Calculated properties

Ta6WMo5 (Immm) | EAM (force field) | volume per atom: 16.7 Å³/atom
triclinic La3 O3 Sn1 (P-1), As incorporated on the O sublattice (site 3 of 3), 1 in 12 | optB88-vdW | electronic density of states near the Fermi level (within about 0.4 eV): 0.221 states/eV per atom
(010)-oriented orthorhombic Ge1 Si1 Ti1 surface (Fdd2), 6.5 Å film | WC | electronic density of states near the Fermi level (within about 0.2 eV): 1.023 states/eV per atom
Pt3B2 (R-3c) | MS0 | electronic density of states near the Fermi level (within about 0.4 eV): 0.149 states/eV per atom
wurtzite ZnS, Pt incorporated on the Zn sublattice, 1 in 18 | DFT (r2SCAN) | a: 3.794 Å | unit-cell parameter c: 6.301 Å | average bond length at the dopant site (4 nearest neighbors): 2.390 Å | relative variation of the volume per atom: 0.246 %
(010)-oriented monoclinic Cl1 H2 Lu1 O2 surface (P2_1/m), 5.2 Å film | optB88-vdW (remark: doubtful: it includes the strain energy of another functional's geometry) | E_surf: 0.80 J/m²
(100)-oriented cotunnite PbCl2 surface (Pnma), 7.7 Å film | DFT (PBEsol) | E_surf: 0.17 J/m²
hexagonal Mo2 Te8 Ti1 W1 (P-6m2), Sb incorporated on the Te sublattice (site 1 of 4), 1 in 24 | optB86b-vdW | electronic density of states near the Fermi level (within about 0.4 eV): 0.376 states/eV per atom
MgBe2N2 (P-3m1), (10-11) surface, 11.4 Å film | r2SCAN+D3(BJ)-ATM | E_vac − E_VBM: 4.13 eV
SrAu11Cu (P-1), neutral Au vacancy (next to 9 Au and 1 Cu), 26-atom cell | DFT (r2SCAN) (remark: doubtful) | electronic density of states near the Fermi level (within about 0.4 eV): 0.252 states/eV per atom
(101)-oriented tetragonal Ge3 Hf4 Mo1 surface (I4/mcm), 9.3 Å film | r2SCAN+SOC | work function φ: 3.85 eV
trigonal Cr1 Hf1 N3 Ti1 (P3m1), neutral vacant Cr site, 24-atom cell | LAK (remark: not the ground state) | electronic density of states near the Fermi level (within about 0.4 eV): 0.291 states/eV per atom | near-EF spin polarization: -9.42 % | cell spin magnetic moment: 6.225 μB | maximum spin magnetic moment on a single atom: 2.550 μB
monoclinic Ga2 In2 S3 Se1 (Cm), 2D form, 1 layer | DFT-LDA (remark: doubtful) | E_vac − E_VBM: 6.39 eV
Ca2Pt4ZnSn3 (C222), Al substituting for Sn (4-fold site), 1 in 9 | SevenNet-0 (machine-learned potential) (remark: doubtful) | ΔE_sub: -0.70 eV
monoclinic N3 Nb1 Ti1 Zr1 (C2/c), neutral Zr-on-Nb antisite defect, 36-atom cell, from the pure elements | vdW-DF2 (remark: doubtful: it includes the strain energy of another functional's geometry) | defect formation energy: -1.15 eV
(010)-oriented monoclinic S3 Sb1 Y1 surface (P2_1/m), 12.2 Å film | DFT (PBEsol) | conduction band minimum below the vacuum level: 3.71 eV
rhombohedral BaBiO3, Ga incorporated on the Bi sublattice (site 1 of 2), 1 in 6 | DFT-LDA | calculated width of the largest electronic gap close to EF: 0.818 eV | calculated gap between the highest occupied and lowest unoccupied levels: 0.000 eV
(100)-oriented tetragonal Ir8 Mo1 surface (I4/mmm), 12.2 Å film | DFT (PBEsol) | calculated E_gap: 0.00 eV
TiTa3Nb2C3 (P3m1) | r2SCAN+D3(BJ)-ATM | electronic density of states near the Fermi level (within about 0.4 eV): 0.454 states/eV per atom
(001)-oriented cubic La1 Rh1 Si1 surface (P2_13), 12.7 Å film | PBEsol+DMFT | highest long-lived on-site d-electron moment in the paramagnetic (PM) phase: 0.077 μB | largest instantaneous d-electron local moment: 1.160 μB | quasi-particle mass in units of the bare band mass: 1.031
(11-20)-oriented hexagonal C2 Sb1 Si1 Ti4 surface (P-6m2), 7.8 Å film | DFT (r2SCAN) | mean NN distance: 2.216 Å | extent of the slab's atomic coordinates along the surface normal: 7.633 Å | min. internuclear distance: 1.991 Å
La8PtAs3Te4 (R-3m), neutral Te interstitial, 32-atom cell | optB88-vdW | electronic density of states near the Fermi level (within about 0.4 eV): 0.478 states/eV per atom
CaPt3P (I4mm), neutral P vacancy, 25-atom cell | r2SCAN+SOC | electronic density of states near the Fermi level (within about 0.4 eV): 0.353 states/eV per atom
rhombohedral Co1 Ir1 Zr2 (R-3m), neutral vacant Zr site, 32-atom cell, from the pure elements | GAM (remark: doubtful: it includes the strain energy of another functional's geometry) | defect formation energy: 3.92 eV
monoclinic Ag6 Sr1 Zn6 (C2/m), neutral vacant Zn site (site 1 of 3), 26-atom cell | r2SCAN+SOC | electronic density of states near the Fermi level (within about 0.4 eV): 0.327 states/eV per atom
NbW4 (C2/m), (110) surface, 8.5 Å film | PET-OMat-S (machine-learned potential) | E_surf: 3.35 J/m²
Mn2BrI5 (Amm2) | vdW-DF-cx | electronic density of states near the Fermi level (within about 0.4 eV): 0.679 states/eV per atom | near-EF spin polarization: 76.57 % | maximum spin magnetic moment on a single atom: 3.950 μB
tetragonal Au5 Mg1 Sr1 (I-4m2), Pb incorporated on the Mg sublattice, 1 in 4 | DFT (r2SCAN) | a: 7.262 Å | unit-cell parameter c: 5.467 Å | average bond length at the dopant site (10 nearest neighbors): 3.021 Å | relative variation of the volume per atom: 2.063 %
NiAg2Cu2Ir2 (Cm) | BLYP | electronic density of states near the Fermi level (within about 0.4 eV): 1.128 states/eV per atom
Cs2CaI3Cl (Immm) | DFT (PBEsol) | volume per atom: 44.5 Å³/atom
orthorhombic B1 Mn1 (Cmcm), Be incorporated on the Mn sublattice, 1 in 12 | DFT (r2SCAN) | electronic density of states near the Fermi level (within about 0.4 eV): 0.358 states/eV per atom | near-EF spin polarization: 0.97 % | cell spin magnetic moment: 22.68 μB | maximum spin magnetic moment on a single atom: 2.313 μB
HgZn4Se2Te3 (R3m), (11-20) surface, 8.5 Å film | DFT (r2SCAN) | E_surf: 0.21 J/m²